PBEsol run on (111) face of silicon with one OH grafted onto each outermost silicon atom, band of the Si-O stretch of OH bonded to Si (mixed with the motion of the slab's own bonds; the lower in wavenumber of 2 such; 7 modes per cell) at the reacting site before the step O-H* + HfCl4 → O-HfCl3* + HCl, supercell cross-section 1.2 nm² (remark: an idealized termination) finished: intensity-weighted mean harmonic frequency = 783 cm-1
r2SCAN run on HfC (space group Fm-3m, cubic), Ta interstitial defect (Ta_i) (remark: not checked against measurements) finished: heat of solution of Ta from bulk tantalum = 9.61 eV
r2SCAN+rVV10 + harmonic transition-state theory on rescaled r2SCAN geometries and vibrations run on Al2Pt (space group Fm-3m, cubic), Br diffusing interstitially, host Pt pushed off its site and replaced by Br in the relaxed initial state (remark: not checked against measurements; the lowest interstitial has a host atom off its site, which may take a high barrier to reach; in the undisturbed crystal it would dissolve less, bind to vacancies much more strongly and perhaps move faster; one saddle of the network is mostly a move of host atoms, with an assumed prefactor; reaching this path from the most stable site may cost more) finished: log10 of the diffusion coefficient in m²/s at 100 °C = -43.6, log10 of the diffusion coefficient in m²/s at 400 °C = -27.1, log10 of the diffusion coefficient in m²/s at 800 °C = -19.5, diffusion activation energy Q (from the slope of the Arrhenius plot at 400 °C) = 2.74 eV, log₁₀ of the diffusivity prefactor in m²/s at 400 °C = -6.6
harmonic transition-state theory on optB88-vdW//rev-vdW-DF2 run on dissociation of adsorbed Al(C2H5)3 into adsorbed Al(C2H5)2 and C2H5 on the Al/Ir-terminated IrAl(110) surface bearing 2.9 PF3 per nm², cell cross-section 1.02 nm^2 (remark: the same calculation in rev-vdW-DF2 missed its lab check on clean surfaces' barriers; the barrier may be far too high, as the path may not begin at the reactant's lowest pose; the saddle has no imaginary mode on a rigid slab; may be too fast, as any rise to the separated fragments isn't counted) finished: log10 of the reactive sticking coefficient at 300 °C, neglecting site blocking by the layer = -0.1
r2SCAN+rVV10 run on non-crystalline Ta2O5, one Kr atom (remark: not checked against measurements; a learned potential made the glass) finished: energy of solution at the energetically preferred site (w.r.t. the free gas, negative means bound, median of 5 model cells) = 0.46 eV, energy of solution from the free gas into the most stable site, zero-point energy included (negative if bound, median of 5 simulation cells) = 0.49 eV
HSE06 run on 3C-SiC (space group F-43m), Cu on Si's site, 3C polytype, charge -2, spin 1/2, about C1 symmetry, nucleus: C with 3 Si at 1.81 to 1.84 Å and 1 Cu at 2.01 Å, 2.01 Å from the atom with the most spin finished: smallest-magnitude principal value of the ¹³C hyperfine tensor = 23.2 MHz, A(¹³C) principal value (second largest in magnitude) = 23.7 MHz, largest-magnitude principal value of the ¹³C hyperfine tensor = 67.6 MHz, core spin-polarisation contribution to the ¹³C Fermi contact term = -16.0 MHz
DD-RSH-CAM run on AlInP2 (space group P-4m2, tetragonal), Ba incorporated on the Al sublattice (Ba_Al) finished: shortest Ba–P bond length, q = +2 = 3.00 Å, Ba off-site displacement, q = +2 = 0.86 Å, shortest Ba–P bond length, q = 0 = 2.89 Å, Ba off-site displacement, q = 0 = 0.64 Å, shortest Ba–P bond length, q = -1 = 2.93 Å, Ba off-site displacement, q = -1 = 0.60 Å
transition-state theory with Eckart tunneling on ωB97M-V//ωB97X-D3(BJ) run on homogeneous gas-phase protolytic reaction between WHCl5 and H2 producing WH2Cl4 and HCl (remark: this method missed its lab check on rates; a lower saddle may exist) finished: common logarithm of the high-pressure limiting rate coefficient in cm³ molecule⁻¹ s⁻¹ at 100 °C = -24.6, common logarithm of the high-pressure limiting rate coefficient in cm³ molecule⁻¹ s⁻¹ at 200 °C = -22.0, common logarithm of the high-pressure limiting rate coefficient in cm³ molecule⁻¹ s⁻¹ at 300 °C = -20.3, common logarithm of the high-pressure limiting rate coefficient in cm³ molecule⁻¹ s⁻¹ at 400 °C = -19.0
r2SCAN+rVV10 run on free-standing (011) slab of polar orthorhombic (Pca21) Hf0.5Zr0.5O2 with 8 cation layers, c-axis polarization, alternating hafnium and zirconium planes, HCl uptake of 3 per 37 Å² per side (remark: not checked against measurements; the bare film is only metastable; it may have no barrier to the lower form; some molecules are loosely bound and turn easily; sensitive to the arrangement of H; only metastable) finished: change in ionization potential relative to the bare film (from the bulk VBM, averaged over both surfaces) = 1.89 eV
r2SCAN run on amorphous In-Zn oxide (In:Zn = 1:1), Zn atom (bonded to 4 O; 3.02 Å from the defect) at an O vacancy holding one H (charge -1; as H on metal; the missing O was bonded to 1 In and 2 Zn; nearest metals Zn at 1.7 Å, Zn at 1.9 Å, In at 2.1 Å, Zn at 3.3 Å and Zn at 3.5 Å) (remark: not checked against measurements; a learned potential made the glass; it may ionize in a larger cell; metals trap two of the electrons, and in HSE06 such forms are almost never as stable as charge +1; without the cell's charged background, about 0.2 eV higher per unit of positive charge; with the core hole its sign may differ) finished: initial-state Zn 1s core-level shift (CLS) from the mean Zn binding energy in the defect-free film = 0.00 eV, Zn 1s BE shift (initial state only, same atom, defective minus pristine) = 0.03 eV
ωB97M-V//r2SCAN+rVV10 run on NH2 on unpassivated GaSb(110), coverage 0.63 × 10¹⁴ cm⁻², molecular state (remark: the same calculation in r2SCAN+rVV10 missed its lab check) finished: adsorption energy E_ads (negative = exothermic) = -2.07 eV
PBEsol ΔSCF on r2SCAN+rVV10 geometries run on adsorbate-free β-Si3N4(0001), C atom (in C10H29N5Ta; bonded to 3 H and N; C-N 1.51 Å; one of 2 alike) of reacted Ta(NMe2)5 (split into C8H23N4Ta (on N and Si), H (on N) and C2H6N (on Si)), adsorbed at a surface density of 0.67 × 10¹⁴ per cm² (remark: its lab check passed, but had no case like this; the surface is metastable, as it has a lower form; other products may be lower) finished: BE(C 1s) relative to E_vac of the surface prior to adsorption (single-line experimental calibration) = 290.34 eV
PBEsol ΔSCF on HSE06 geometries run on GaN(0001)–Al2O3 interface structure, Al atom (bonded to 1 H at 1.61 Å and 3 O at 1.71 to 1.80 Å; bonded to the added H; 4.3 Å into the amorphous Al2O3 from the interface at the Ga face (0001) of GaN) at interstitial H (charge -1; 3.3 Å into the amorphous Al2O3 from the interface at the Ga face (0001) of GaN) in a stack (remark: atoms' shifts narrowly missed their lab check; one small model of the interface; the glass has partly ordered; includes a wider rearrangement of the stack; the frozen core made Al's shifts 12% off in test molecules) finished: Al 2p XPS peak shift toward higher binding energy from the average position inside the amorphous Al2O3 before the defect is introduced = -0.16 eV, initial-state part of ΔEB(Al 2p) w.r.t. the mean EB of interior sites in amorphous Al2O3 with the defect absent = -0.04 eV, final-state term in ΔEB(Al 2p), taking the interior mean of the defect-free amorphous Al2O3 as zero = -0.12 eV
LAK on r2SCAN geometries run on amorphous phase of In-Ga-Zn-O with 2:3:1 cation stoichiometry, O atom (bonded to 2 Ga and 1 Zn; 3.80 Å from the defect) at an O vacancy (charge 0; the missing O was bonded to 2 Ga and 1 Zn; nearest metals Ga at 0.9 Å, Ga at 2.0 Å, Zn at 2.2 Å, Zn at 2.9 Å and Ga at 3.2 Å) (remark: such values missed their lab check; a learned potential made the glass; includes a lasting rearrangement of the glass) finished: ¹⁷O QCC (C_Q) = 4.02 MHz
DD-PBE0 on r2SCAN geometries run on an extra Ni atom in amorphous MgSiO3, mean over cells' lowest sites (remark: not checked against measurements; a learned potential made the glass; charge or spin leaves the guest in some cells; this method may prefer other sites) finished: (3+/2+) thermodynamic transition level above the valence band edge = 0.59 eV
RPBE ΔSCF on r2SCAN+rVV10 geometries run on bare, unpassivated (110) NiAl, C atom (in a molecule with no bond to the surface; bonded to 3 H and N; C-N 1.44 Å; one of 8 alike) of intact adsorbed Ta(NMe2)5, adsorbed at a surface density of 1.08 × 10¹⁴ per cm² (remark: not checked against measurements) finished: C 1s XPS chemical shift vs. C bonded to 3 H and N in gas-phase Ta[N(CH3)2]5 (adsorbate-free surface work function added) = -1.18 eV
r2SCAN run on PdSi (space group Pnma, orthorhombic), cleavage fracture on (001) planes, MnP structure, setting with c > a > b, interlayer spacing 0.89 Å at the cut, Si termination on both surfaces finished: dangling-bond density of the as-cut surface = 41.5 per nm², longitudinal stiffness coefficient C_nnnn along the plane normal n = 258 GPa
ωB97M-V without VV10//ωB97X-D3(BJ) run on gaseous CoCp(NMe3), name: (cyclopentadienyl)(trimethylamine)cobalt finished: total dipole moment = 5.71 D
LC-ωPBE-D3(BJ)/SMD//B3LYP-D4 run on wet-etch reaction in which aqueous NH2O⁻ breaks the Si-Si bond of silicon modeled as a SiF3-SiH3 cluster, associative attack at 1 molar etchant, with 3 more water molecules included explicitly (remark: this method missed its lab check) finished: Gibbs energy change from the isolated reactants to the fourth transition state (silicon–oxygen bond formation) at 25 °C = -47.0 kJ mol⁻¹, Gibbs free energy change from the separated reactants to the fourth intermediate (an adduct) at 25 °C = -61.3 kJ mol⁻¹, Gibbs energy of the fifth transition state relative to the separated reactants (Si-Si breaks, 25 °C) = -23.1 kJ/mol, Gibbs energy of the fifth intermediate relative to the separated reactants (with the bond broken and a new group on the center, 25 °C) = -44.2 kJ/mol, Gibbs energy of the sixth transition state relative to the separated reactants, H transfer, 25 °C = -45.8 kJ mol⁻¹, product-complex free energy at 25 °C, referenced to the free reactants = -165.4 kJ mol⁻¹
optB88-vdW//rev-vdW-DF2 run on Co(Me-amd)(a) → Co(a) + Me-amd(a) on Co(0001), Me-amd: N,N'-dimethylacetamidinate (remark: this method puts whole depositions too far uphill) finished: reaction energy with each species adsorbed separately = 0.03 eV
optB88-vdW on rev-vdW-DF2 geometries run on clean Ni(111) single-crystal surface, ordered monolayer of the carboxylic acid C13H26O2 (R-COOH → RCOO* + ½ H2, R = dodecyl), coverage 4.81 molecules nm⁻², 1 per surface cell (remark: not checked against measurements; noisy by about 0.05 eV) finished: work function of the unfunctionalized surface = 5.39 eV
rev-vdW-DF2 run on GaSe(1L)/Al2Se3(1L) stack (polar Al2Se3, α-In2Se3 prototype), cells: 1×1 on 1×1, strained to fit: polar layer, polar-layer dipole: from away (initial) to toward GaSe (final) (remark: not checked against measurements; sensitive to the choice of valence shells) finished: ΔE/A = 0.69 meV/Å^2
PBEsol run on a single Ru adatom on one layer of pseudomorphic Ru on W(110) (remark: probably depends on the cell's size; the clean slab's structure differs between functionals; the added element's arrangement is assumed) finished: shortest distance to an Ru atom at the transition state of the lowest-barrier hop = 2.33 Å, Δz from the clean surface's topmost atom, at the saddle point of the hop with the lowest activation energy = 0.23 Å, Bader charge at the saddle point of the lowest-barrier hop = -0.29 e, magnitude of the adatom's Hirshfeld magnetic moment (spin only) at the easiest hop's transition state = 0.00 μB
LDA run on ZB ZnO containing indium dopants on 8.33% of cation sites and compensating cation vacancies at a site fraction of 4.17%, zero stress, one Zn42In4O48 special quasirandom structure (SQS) (remark: not checked against measurements) finished: energy relative to the wurtzite phase = 9.4 meV per formula unit